Computed values

When V_O near the interface of orthorhombic HfO2 with its (100) face on amorphous SiO2 (5.7 Å deep in the a-SiO2 layer measured from interface 1, bonded to 2 Si) is calculated with DFT-HSE06 (remark: one site in one model), the total spin magnetic moment (q = -2) is 0.00 μB and the d_min(Si–Si) across the vacancy, q = -2 is 4.83 Å. When the band of the antisymmetric Si-O stretch of O bonded to Mo and Si (one mode per cell) at the reacting site after the step O-H* + (O)2MoCl3* → (O)3MoCl2* + HCl (earlier: MoCl5 binds at O-H and loses Cl as HCl, then the grafted group loses Cl as HCl to another O-H) on amorphous SiO2 with 4.1 OH per nm² (1.5 nm² cell) is calculated with DFT-PBEsol (remark: not checked against measurements; one small patch, and a learned potential made the glass; the product may have lower forms), the absolute IR intensity A per cell (E-field perpendicular to the surface) is 1.7 km/mol. When the gas-phase dissociation ZrCl3(hmds)⁺ → ZrCl3 + hmds⁺ (rearranged) (hmds: bis(trimethylsilyl)amido) is calculated with ωB97M-V//ωB97X-D3(BJ) (remark: not checked against measurements), the ΔE of dissociation at 0 K is 1.42 eV. When the gas-phase dissociative electron attachment e⁻ + TeCl(OSiMe3) → Te(OSiMe3)⁻ + Cl is calculated with ωB97M-V//ωB97X-D3(BJ) (remark: not checked against measurements), the reaction threshold energy from thermochemistry at 0 K is 0.69 eV. We ran PBE0-D3(BJ)//ωB97X-D3(BJ) on the gas-phase abstraction Ru(cymene)(tmm) + CH3 → Ru(cyclo[C(CH(CH3)2)CHCHC(CH2)CHCH])(tmm) + CH4 (cymene: p-cymene, tmm: trimethylenemethane) (remark: the same calculation in ωB97M-V missed its lab check on transition metals' reaction enthalpies) and found that its ΔH_rxn at 298 K is -60.0 kJ/mol. When the reaction As-Se + HF → As-F + H-Se of one molecule with one As-Se bond in vitreous As2Se3 (unreacted host alone, at one 2.41 Å bond selected for a low saddle-point energy, between the attacked As (bonded to 3 Se) and the leaving Se (bonded to 2 As, bond angle 89°)) is calculated with r2SCAN+rVV10 (remark: a learned potential made the glass), the net Bader charge of the arsenic atom under attack is 0.52 e and the partial charge (Bader) on the leaving Se is -0.36 e. When the reaction CH3CH2CH2CH2* → CH3CH2CH2CH* + H* on Rh(100) is calculated with optB88-vdW//rev-vdW-DF2 (remark: not checked against measurements), the ΔrE for separately adsorbed species is -0.15 eV. We ran LAK on r2SCAN geometries on InGaZnO4 in the R3m structure with 11.1% B occupancy of the Zn positions (dopant density 1.4×10²¹ cm⁻³) (gallium and zinc occupying different crystal layers, neutral dopant superlattice, r2SCAN cell parameters of the undoped host, site symmetry m (Cs), SOC excluded) (remark: the same calculation in HSE06 missed its lab check; another form is close in energy, and other methods may prefer it) and found that its BM shift (undoped host, RBA, same electron density n) is 1.323 eV, its m*e,opt of the undoped host in the RBA at matched carrier density is 0.466 mₑ and its bare plasma frequency ωp of the pristine host under rigid-band n-type doping to the same carrier density is 2.01 eV. We ran DD-PBE0 on HSE06 geometries on the O_i-O_i complex in ferroelectric orthorhombic hafnium dioxide (charge +1, spin 1/2, about C1 symmetry, nucleus: O with 1 O at 1.32 Å and 3 Hf at 2.15 to 2.80 Å, part of the defect, 1.32 Å from the atom with the most spin) (remark: this charge is never the stable one; the electron may be partly the host's own) and found that its isotropic ¹⁷O hyperfine constant A_iso is -27.2 MHz, its ¹⁷O dipolar hyperfine coupling T (A∥ = a_iso + 2T) is -57.5 MHz, its oxygen-17 quadrupole coupling constant (QCC) is -15.0 MHz and its Voronoi spin population of the atom is 0.312 electrons. When atomic H on PtSi(011), Si termination, axis convention b < a < c, precovered by 6.3 Cl per nm² (periodic surface cell of 1.58 square nanometres) is calculated with rev-vdW-DF2 (remark: the surface itself rearranges), the nearest surface Pt distance from adsorbate H is 1.61 Å. We ran HSE06 on r2SCAN geometries on an O atom (bonded to 3 Ga; 1.94 Å from the defect) at an O vacancy (charge +2; the missing O was bonded to 3 Ga; nearest metals Ga at 1.9 Å, Ga at 2.1 Å, Ga at 2.4 Å, Ga at 3.5 Å and Ga at 3.5 Å) in amorphous-phase Ga2O3 (remark: such values missed their lab check; a learned potential made the glass) and found that its oxygen-17 quadrupolar coupling C_Q is 5.93 MHz. When OH adsorbed on β-Si3N4(0001) bearing 6.0 Si–H bonds and 6.0 NH groups per nm² (molecular adsorption, coverage 0.67 nm⁻²) is calculated with r2SCAN+rVV10 (remark: at best metastable, as a reacted form is lower in r2SCAN+rVV10; a bond of the surface opens), the q_ads (Bader, net) is -1.06 e, the adsorbate-induced shift of the vacuum level is 0.95 eV and the size of the Hirshfeld-partitioned spin moment on the adsorbed species is 0.26 μB. When Cl loss from Si2Cl6* to give SiCl2SiCl3* and Cl* on the Si-terminated (110) facet of Mo3Si already carrying 8.9 Si adatoms per nm² (periodic surface cell of 1.35 square nanometres) is calculated with optB88-vdW//rev-vdW-DF2 (remark: the same calculation in rev-vdW-DF2 missed its lab check on clean surfaces' barriers; the saddle is mainly another motion than the bond's breaking), the activation energy from the adsorbed reactant is 0.55 eV and the TS energy vs. gas-phase reactant is -0.24 eV. When the reaction H(g) + NH2* → NH* + H2(g) (abstraction by a radical) at a surface Si atom on otherwise H-covered cubic SiC(001)-2×1 (3C polytype) (H adsorbed on a neighbouring Si atom, 1.52 nm² slab cell) is calculated with transition-state theory on r2SCAN+rVV10 (remark: this method missed its lab check on barriers; an electron probably moves on adsorption; the surface has already gained unpaired spins), the log10 of the rate constant in s⁻¹ from the adsorbed state at 1100 °C is 10.9, the log10 of the rate constant in s⁻¹ from the adsorbed state at 1350 °C is 11.4 and the log10 of the rate constant in s⁻¹ from the adsorbed state at 1600 °C is 11.8. We ran DFT-HSE06 on the C_S-Re_Mo complex in 2H-molybdenum(IV) sulfide in P63/mmc (2H phase, experimental lattice parameters, 0 charge state, Cs symmetry) and found that its C–Re bond length at the defect is 2.025 Å. We ran HSE06 ΔSCF on r2SCAN+rVV10 geometries on a Ti atom (in Cl3Ti; bonded to 3 Cl, and to O and F of the surface) of reacted TiCl4 (split into Cl3Ti (on F, O and Zn) and Cl (on Zn)) on fluorinated wurtzite ZnO(10-10) with 11.9 F per nm² (adsorbate coverage of 0.75 per nm²) (remark: not checked against measurements; the surface is metastable, as it has a lower form; other products may be lower; less sure, as electrons probably drifted into a level that the hole pulls down; less sure for a transition metal in a compound) and found that its Ti 2p3/2 chemical shift referenced to the titanium atom bonded to 4 Cl in the free TiCl4 molecule is 0.30 eV.